Calculated properties

Task: estimate the scalar-relativistic r2SCAN result for a neutral Cl atom interacting with a neutral Se atom in vacuum (lowest electronic state found).
Answer: energy of the HOMO with the atoms 1.1 Å apart -3.23 eV, energy of the HOMO with the atoms 1.2 Å apart -3.44 eV, energy of the HOMO with the atoms 1.3 Å apart -3.69 eV, energy of the HOMO with the atoms 1.4 Å apart -3.97 eV, energy of the HOMO with the atoms 1.5 Å apart -4.26 eV and energy of the HOMO with the atoms 1.6 Å apart -4.55 eV

Q: What does scalar-relativistic r2SCAN give for an isolated pair of neutral Mg and Tl atoms (lowest electronic state found)?
A: The energy of the HOMO with the atoms 2 Å apart is -4.01 eV, the energy of the HOMO with the atoms 2.2 Å apart is -3.78 eV, the energy of the HOMO with the atoms 2.4 Å apart is -3.58 eV, the energy of the HOMO with the atoms 2.6 Å apart is -3.41 eV and the energy of the HOMO with the atoms 2.8 Å apart is -3.27 eV.

Q: What does scalar-relativistic r2SCAN give for an isolated pair of neutral Lu and Tl atoms (lowest electronic state found)?
A: The energy of the HOMO with the atoms 1.6 Å apart is -4.27 eV, the energy of the HOMO with the atoms 1.8 Å apart is -4.25 eV, the energy of the HOMO with the atoms 2 Å apart is -4.28 eV, the energy of the HOMO with the atoms 2.2 Å apart is -4.36 eV, the energy of the HOMO with the atoms 2.4 Å apart is -4.21 eV and the energy of the HOMO with the atoms 2.6 Å apart is -3.97 eV.

Task: estimate the scalar-relativistic r2SCAN result for a neutral As atom interacting with a neutral Mo atom in vacuum (lowest electronic state found).
Answer: energy of the HOMO with the atoms 0.7 Å apart -3.62 eV, energy of the HOMO with the atoms 0.8 Å apart -3.61 eV, energy of the HOMO with the atoms 0.9 Å apart -3.60 eV, energy of the HOMO with the atoms 1 Å apart -3.64 eV, energy of the HOMO with the atoms 1.1 Å apart -3.72 eV and energy of the HOMO with the atoms 1.2 Å apart -3.00 eV

Q: What does scalar-relativistic r2SCAN give for a neutral Li atom interacting with a neutral Lu atom in vacuum (lowest electronic state found)?
A: The energy of the HOMO with the atoms 0.4 Å apart is -4.33 eV, the energy of the HOMO with the atoms 0.45 Å apart is -4.47 eV, the energy of the HOMO with the atoms 0.5 Å apart is -4.62 eV, the energy of the HOMO with the atoms 0.6 Å apart is -4.80 eV, the energy of the HOMO with the atoms 0.7 Å apart is -4.56 eV and the energy of the HOMO with the atoms 0.8 Å apart is -4.40 eV.

Task: estimate the scalar-relativistic r2SCAN result for a neutral Si atom interacting with a neutral Co atom in vacuum (lowest electronic state found).
Answer: energy of the HOMO with the atoms 0.5 Å apart -4.99 eV, energy of the HOMO with the atoms 0.6 Å apart -4.85 eV, energy of the HOMO with the atoms 0.7 Å apart -5.24 eV, energy of the HOMO with the atoms 0.8 Å apart -4.83 eV, energy of the HOMO with the atoms 0.9 Å apart -3.96 eV and energy of the HOMO with the atoms 1 Å apart -3.60 eV

Task: estimate the scalar-relativistic r2SCAN result for a neutral Cs atom interacting with a neutral W atom in vacuum (lowest electronic state found).
Answer: energy of the HOMO with the atoms 2.6 Å apart -3.09 eV and energy of the HOMO with the atoms 2.8 Å apart -3.01 eV

Q: What does scalar-relativistic r2SCAN give for an isolated pair of neutral Cl and Hf atoms (lowest electronic state found)?
A: The energy of the HOMO with the atoms 0.3 Å apart is -3.59 eV, the energy of the HOMO with the atoms 0.35 Å apart is -2.82 eV, the energy of the HOMO with the atoms 0.4 Å apart is -3.01 eV, the energy of the HOMO with the atoms 0.45 Å apart is -3.59 eV, the energy of the HOMO with the atoms 0.5 Å apart is -3.45 eV and the energy of the HOMO with the atoms 0.6 Å apart is -3.45 eV.

Q: What does scalar-relativistic r2SCAN give for a neutral O atom interacting with a neutral Ag atom in vacuum (lowest electronic state found)?
A: The energy of the HOMO with the atoms 1.8 Å apart is -5.73 eV.

Task: estimate the scalar-relativistic r2SCAN result for a neutral C atom interacting with a neutral In atom in vacuum (lowest electronic state found).
Answer: energy of the HOMO with the atoms 0.15 Å apart -7.38 eV, energy of the HOMO with the atoms 0.2 Å apart -6.40 eV, energy of the HOMO with the atoms 0.25 Å apart -6.57 eV, energy of the HOMO with the atoms 0.3 Å apart -6.54 eV, energy of the HOMO with the atoms 0.35 Å apart -6.62 eV and energy of the HOMO with the atoms 0.4 Å apart -6.55 eV

Q: What does scalar-relativistic r2SCAN give for a neutral S atom interacting with a neutral Ni atom in vacuum (lowest electronic state found)?
A: The energy of the HOMO with the atoms 1.1 Å apart is -5.43 eV, the energy of the HOMO with the atoms 1.2 Å apart is -5.67 eV, the energy of the HOMO with the atoms 1.3 Å apart is -5.81 eV, the energy of the HOMO with the atoms 1.4 Å apart is -5.88 eV, the energy of the HOMO with the atoms 1.5 Å apart is -5.91 eV and the energy of the HOMO with the atoms 1.6 Å apart is -5.92 eV.

Task: estimate the scalar-relativistic r2SCAN result for a neutral N atom interacting with a neutral Mg atom in vacuum (lowest electronic state found).
Answer: energy of the HOMO with the atoms 0.3 Å apart -6.88 eV, energy of the HOMO with the atoms 0.35 Å apart -6.51 eV, energy of the HOMO with the atoms 0.4 Å apart -5.62 eV, energy of the HOMO with the atoms 0.45 Å apart -5.48 eV, energy of the HOMO with the atoms 0.5 Å apart -5.71 eV and energy of the HOMO with the atoms 0.6 Å apart -5.35 eV

Task: estimate the scalar-relativistic r2SCAN result for a neutral Ni atom interacting with a neutral Mo atom in vacuum (lowest electronic state found).
Answer: energy of the HOMO with the atoms 1.2 Å apart -4.23 eV, energy of the HOMO with the atoms 1.3 Å apart -4.03 eV, energy of the HOMO with the atoms 1.4 Å apart -3.83 eV, energy of the HOMO with the atoms 1.5 Å apart -3.71 eV, energy of the HOMO with the atoms 1.6 Å apart -3.70 eV and energy of the HOMO with the atoms 1.8 Å apart -3.80 eV

Q: What does scalar-relativistic r2SCAN give for a neutral Ni atom interacting with a neutral Re atom in vacuum (lowest electronic state found)?
A: The energy of the HOMO with the atoms 0.35 Å apart is -5.50 eV, the energy of the HOMO with the atoms 0.4 Å apart is -4.98 eV, the energy of the HOMO with the atoms 0.45 Å apart is -4.51 eV, the energy of the HOMO with the atoms 0.5 Å apart is -4.86 eV, the energy of the HOMO with the atoms 0.6 Å apart is -4.51 eV and the energy of the HOMO with the atoms 0.7 Å apart is -5.10 eV.

Task: estimate the scalar-relativistic r2SCAN result for a neutral Kr atom interacting with a neutral Hf atom in vacuum (lowest electronic state found).
Answer: energy of the HOMO with the atoms 1.4 Å apart -3.21 eV, energy of the HOMO with the atoms 1.5 Å apart -2.92 eV, energy of the HOMO with the atoms 1.6 Å apart -2.75 eV, energy of the HOMO with the atoms 1.8 Å apart -2.86 eV, energy of the HOMO with the atoms 2 Å apart -2.97 eV and energy of the HOMO with the atoms 2.2 Å apart -2.98 eV

Task: estimate the scalar-relativistic r2SCAN result for a neutral Lu atom interacting with a neutral Ir atom in vacuum (lowest electronic state found).
Answer: energy of the HOMO with the atoms 0.45 Å apart -3.27 eV, energy of the HOMO with the atoms 0.5 Å apart -2.99 eV, energy of the HOMO with the atoms 0.6 Å apart -2.45 eV, energy of the HOMO with the atoms 0.7 Å apart -2.47 eV, energy of the HOMO with the atoms 0.8 Å apart -2.53 eV and energy of the HOMO with the atoms 0.9 Å apart -2.98 eV

Task: estimate the scalar-relativistic r2SCAN result for a neutral In atom interacting with a neutral Hg atom in vacuum (lowest electronic state found).
Answer: energy of the HOMO with the atoms 2.6 Å apart -3.41 eV and energy of the HOMO with the atoms 2.8 Å apart -3.31 eV

Task: estimate the scalar-relativistic r2SCAN result for an isolated pair of neutral Ru and Tl atoms (lowest electronic state found).
Answer: energy of the HOMO with the atoms 1.5 Å apart -4.25 eV, energy of the HOMO with the atoms 1.6 Å apart -3.76 eV, energy of the HOMO with the atoms 1.8 Å apart -4.07 eV, energy of the HOMO with the atoms 2 Å apart -4.19 eV, energy of the HOMO with the atoms 2.2 Å apart -3.82 eV and energy of the HOMO with the atoms 2.4 Å apart -3.57 eV

Q: What does scalar-relativistic r2SCAN give for a neutral Y atom interacting with a neutral Te atom in vacuum (lowest electronic state found)?
A: The energy of the HOMO with the atoms 2.4 Å apart is -4.17 eV.

Task: estimate the scalar-relativistic r2SCAN result for a neutral Mo atom interacting with a neutral I atom in vacuum (lowest electronic state found).
Answer: energy of the HOMO with the atoms 2.4 Å apart -4.92 eV

Task: estimate the scalar-relativistic r2SCAN result for a neutral Rb atom interacting with a neutral Hg atom in vacuum (lowest electronic state found).
Answer: energy of the HOMO with the atoms 2.4 Å apart -2.29 eV, energy of the HOMO with the atoms 2.6 Å apart -2.30 eV, energy of the HOMO with the atoms 2.8 Å apart -2.33 eV, energy of the HOMO with the atoms 3 Å apart -2.36 eV, energy of the HOMO with the atoms 3.25 Å apart -2.40 eV and energy of the HOMO with the atoms 3.5 Å apart -2.44 eV

Task: estimate the scalar-relativistic r2SCAN result for a neutral Be atom interacting with a neutral Nb atom in vacuum (lowest electronic state found).
Answer: energy of the HOMO with the atoms 1.4 Å apart -4.75 eV, energy of the HOMO with the atoms 1.5 Å apart -4.78 eV, energy of the HOMO with the atoms 1.6 Å apart -4.46 eV, energy of the HOMO with the atoms 1.8 Å apart -3.68 eV, energy of the HOMO with the atoms 2 Å apart -3.53 eV and energy of the HOMO with the atoms 2.2 Å apart -3.46 eV

Task: estimate the scalar-relativistic r2SCAN result for a neutral Si atom interacting with a neutral Ta atom in vacuum (lowest electronic state found).
Answer: energy of the HOMO with the atoms 1.2 Å apart -4.20 eV, energy of the HOMO with the atoms 1.3 Å apart -3.80 eV, energy of the HOMO with the atoms 1.4 Å apart -3.90 eV, energy of the HOMO with the atoms 1.5 Å apart -4.34 eV, energy of the HOMO with the atoms 1.6 Å apart -4.38 eV and energy of the HOMO with the atoms 1.8 Å apart -4.28 eV

Q: What does scalar-relativistic r2SCAN give for a neutral Si atom interacting with a neutral Lu atom in vacuum (lowest electronic state found)?
A: The energy of the HOMO with the atoms 0.6 Å apart is -4.16 eV, the energy of the HOMO with the atoms 0.7 Å apart is -4.77 eV, the energy of the HOMO with the atoms 0.8 Å apart is -3.47 eV, the energy of the HOMO with the atoms 0.9 Å apart is -3.46 eV, the energy of the HOMO with the atoms 1 Å apart is -3.37 eV and the energy of the HOMO with the atoms 1.1 Å apart is -3.72 eV.

Q: What does scalar-relativistic r2SCAN give for a neutral Xe atom interacting with a neutral Ta atom in vacuum (lowest electronic state found)?
A: The energy of the HOMO with the atoms 1.5 Å apart is -3.60 eV, the energy of the HOMO with the atoms 1.6 Å apart is -3.54 eV, the energy of the HOMO with the atoms 1.8 Å apart is -3.44 eV, the energy of the HOMO with the atoms 2 Å apart is -3.35 eV, the energy of the HOMO with the atoms 2.2 Å apart is -3.11 eV and the energy of the HOMO with the atoms 2.4 Å apart is -3.00 eV.

Q: What does scalar-relativistic r2SCAN give for a neutral Y atom interacting with a neutral Os atom in vacuum (lowest electronic state found)?
A: The energy of the HOMO with the atoms 0.8 Å apart is -2.38 eV, the energy of the HOMO with the atoms 0.9 Å apart is -2.67 eV, the energy of the HOMO with the atoms 1 Å apart is -2.79 eV, the energy of the HOMO with the atoms 1.1 Å apart is -2.84 eV, the energy of the HOMO with the atoms 1.2 Å apart is -2.89 eV and the energy of the HOMO with the atoms 1.3 Å apart is -2.96 eV.

Q: What does scalar-relativistic r2SCAN give for a neutral H atom interacting with a neutral Y atom in vacuum (lowest electronic state found)?
A: The energy of the HOMO with the atoms 0.6 Å apart is -3.97 eV, the energy of the HOMO with the atoms 0.7 Å apart is -4.06 eV, the energy of the HOMO with the atoms 0.8 Å apart is -4.07 eV, the energy of the HOMO with the atoms 0.9 Å apart is -4.01 eV, the energy of the HOMO with the atoms 1 Å apart is -3.92 eV and the energy of the HOMO with the atoms 1.1 Å apart is -3.84 eV.

Q: What does scalar-relativistic r2SCAN give for an isolated pair of neutral Sr and Au atoms (lowest electronic state found)?
A: The energy of the HOMO with the atoms 1.4 Å apart is -2.53 eV, the energy of the HOMO with the atoms 1.5 Å apart is -2.42 eV, the energy of the HOMO with the atoms 1.6 Å apart is -2.80 eV, the energy of the HOMO with the atoms 1.8 Å apart is -2.87 eV, the energy of the HOMO with the atoms 2 Å apart is -2.95 eV and the energy of the HOMO with the atoms 2.2 Å apart is -3.07 eV.

Q: What does scalar-relativistic r2SCAN give for a neutral Ag atom interacting with a neutral Au atom in vacuum (lowest electronic state found)?
A: The energy of the HOMO with the atoms 1.5 Å apart is -4.53 eV, the energy of the HOMO with the atoms 1.6 Å apart is -4.64 eV, the energy of the HOMO with the atoms 1.8 Å apart is -5.10 eV, the energy of the HOMO with the atoms 2 Å apart is -5.62 eV, the energy of the HOMO with the atoms 2.2 Å apart is -5.97 eV and the energy of the HOMO with the atoms 2.4 Å apart is -5.90 eV.

Q: What does scalar-relativistic r2SCAN give for an isolated pair of neutral Kr and Sb atoms (lowest electronic state found)?
A: The energy of the HOMO with the atoms 0.7 Å apart is -2.91 eV, the energy of the HOMO with the atoms 0.8 Å apart is -2.94 eV, the energy of the HOMO with the atoms 0.9 Å apart is -3.00 eV, the energy of the HOMO with the atoms 1 Å apart is -3.10 eV, the energy of the HOMO with the atoms 1.1 Å apart is -3.18 eV and the energy of the HOMO with the atoms 1.2 Å apart is -3.23 eV.

Q: What does scalar-relativistic r2SCAN give for a neutral Y atom interacting with a neutral Zr atom in vacuum (lowest electronic state found)?
A: The energy of the HOMO with the atoms 2.2 Å apart is -3.20 eV and the energy of the HOMO with the atoms 2.4 Å apart is -3.04 eV.

Q: What does scalar-relativistic r2SCAN give for a neutral Y atom interacting with a neutral W atom in vacuum (lowest electronic state found)?
A: The energy of the HOMO with the atoms 1.4 Å apart is -3.70 eV, the energy of the HOMO with the atoms 1.5 Å apart is -3.13 eV, the energy of the HOMO with the atoms 1.6 Å apart is -2.75 eV, the energy of the HOMO with the atoms 1.8 Å apart is -3.42 eV, the energy of the HOMO with the atoms 2 Å apart is -3.66 eV and the energy of the HOMO with the atoms 2.2 Å apart is -3.54 eV.